Simulation summary

Compound; Space group; Functional; Result
rhombohedral GdH2Cl; R-3m, rhombohedral; r²SCAN+rVV10; "minimum Gd–H interatomic distance 2.17 Å; minimum Gd–Cl interatomic distance 2.80 Å"
PdCu6Zn2; C2/m; DFT-r2SCAN; "shortest Cu–Cu bond length 2.48 Å; minimum Cu–Zn interatomic distance 2.56 Å; minimum Pd–Cu interatomic distance 2.61 Å"
NiRh2Pt5; Fmmm; DFT-r2SCAN; "minimum Ni–Pt interatomic distance 2.73 Å; shortest Pt–Pt bond length 2.73 Å; shortest Rh–Rh bond length 2.73 Å"
tetragonal Sr2NiAsN; P4/mmm, tetragonal; DFT-r2SCAN; "minimum Ni–N interatomic distance 1.75 Å; minimum Sr–N interatomic distance 2.74 Å; minimum Sr–As interatomic distance 3.25 Å"
CsRbPdF6; P3m1; DFT-r2SCAN; "minimum Pd–F interatomic distance 1.92 Å; minimum Cs–F interatomic distance 3.05 Å; minimum Rb–F interatomic distance 3.05 Å"
monoclinic Y4AsP2S; P2/m, monoclinic; DFT-r2SCAN; "minimum Y–P interatomic distance 2.81 Å; minimum Y–As interatomic distance 2.87 Å; minimum Y–S interatomic distance 2.87 Å"
orthorhombic calcium aluminum germanide (Ca3AlGe2); Pnma, orthorhombic; DFT-r2SCAN; "minimum Al–Ge interatomic distance 2.53 Å; minimum Ca–Al interatomic distance 3.02 Å; minimum Ca–Ge interatomic distance 3.03 Å"
orthorhombic Y-Ni-Ga compound Y2Ni9Ga; Cmmm, orthorhombic; DFT-r2SCAN; "shortest Ni–Ni bond length 2.41 Å; minimum Ni–Ga interatomic distance 2.43 Å; minimum Y–Ni interatomic distance 2.78 Å"
monoclinic Cs2K2NaReO6; C2/m, monoclinic; DFT-r2SCAN; "minimum Re–O interatomic distance 1.87 Å; minimum Na–O interatomic distance 2.41 Å; minimum K–O interatomic distance 2.63 Å; minimum Cs–O interatomic distance 2.82 Å"
monoclinic lead copper fluoride (PbCu2F6); C2/m, monoclinic; DFT-r2SCAN; "minimum Cu–F interatomic distance 1.89 Å; minimum Pb–F interatomic distance 2.45 Å"
monoclinic rubidium copper zinc fluoride (Rb2CuZn3F12); P2_1/m, monoclinic; DFT-r2SCAN; "minimum Cu–F interatomic distance 1.88 Å; minimum Zn–F interatomic distance 1.92 Å; minimum Rb–F interatomic distance 3.00 Å"
tetragonal Rh-Pd-Ga compound Rh4PdGa5; P4/mmm, tetragonal; DFT-r2SCAN; "minimum Rh–Ga interatomic distance 2.59 Å; minimum Pd–Ga interatomic distance 2.68 Å"
monoclinic Zr-Nb-Al compound Zr4NbAl3; C2/m, monoclinic; DFT-r2SCAN; "shortest Al–Al bond length 2.62 Å; shortest Zr–Zr bond length 2.64 Å; minimum Nb–Al interatomic distance 2.81 Å; minimum Zr–Al interatomic distance 2.83 Å"
monoclinic Cu-Zn-Ga compound CuZn11Ga17; Cm, monoclinic; DFT-r2SCAN; "minimum Cu–Ga interatomic distance 2.49 Å; shortest Ga–Ga bond length 2.51 Å; minimum Cu–Zn interatomic distance 2.52 Å; minimum Zn–Ga interatomic distance 2.53 Å; shortest Zn–Zn bond length 2.58 Å"
tetragonal iron palladium bromide (FePdBr4); I-4, tetragonal; r²SCAN+U+rVV10; "minimum Pd–Br interatomic distance 2.46 Å; minimum Fe–Br interatomic distance 2.48 Å"
tetragonal Cr-Mn-Ir compound Cr3MnIr12; P4/mmm, tetragonal; DFT-r2SCAN; "minimum Cr–Ir interatomic distance 2.65 Å; shortest Ir–Ir bond length 2.68 Å; minimum Mn–Ir interatomic distance 2.69 Å"
cubic Hf-Ta-Mo-Rh compound HfTaMoRh; F-43m, cubic; DFT-r2SCAN; "minimum Hf–Rh interatomic distance 2.79 Å; minimum Ta–Mo interatomic distance 2.79 Å"
GdAgP4O12; P21/c; DFT-r2SCAN; "minimum P–O interatomic distance 1.48 Å; minimum Gd–O interatomic distance 2.34 Å; minimum Ag–O interatomic distance 2.46 Å"
monoclinic yttrium zirconium phosphide (YZr5P6); C2/m, monoclinic; DFT-r2SCAN; "minimum Zr–P interatomic distance 2.63 Å; minimum Y–P interatomic distance 2.72 Å"
orthorhombic Mg-Rh-Ga compound Mg3RhGa2; Immm, orthorhombic; DFT-r2SCAN; "minimum Rh–Ga interatomic distance 2.52 Å; minimum Mg–Rh interatomic distance 2.73 Å; minimum Mg–Ga interatomic distance 2.79 Å"
ThNi2H2; P6/mmm; DFT-r2SCAN; "minimum Ni–H interatomic distance 1.74 Å; minimum Th–H interatomic distance 2.50 Å"
tetragonal Ni-Rh-Ir compound NiRh9Ir2; P4/mmm, tetragonal; DFT-r2SCAN; "minimum Ni–Rh interatomic distance 2.65 Å; shortest Rh–Rh bond length 2.65 Å; minimum Rh–Ir interatomic distance 2.67 Å"
tetragonal Ta-Co-Ni compound TaCo2Ni; P4/mmm, tetragonal; DFT-r2SCAN; "minimum Co–Ni interatomic distance 2.54 Å; minimum Ta–Co interatomic distance 2.54 Å"
tetragonal Ba-Ca-Mg compound Ba3CaMg4; P4/mmm, tetragonal; DFT-r2SCAN; "shortest Mg–Mg bond length 3.45 Å; minimum Ca–Mg interatomic distance 3.48 Å; minimum Ba–Mg interatomic distance 3.76 Å"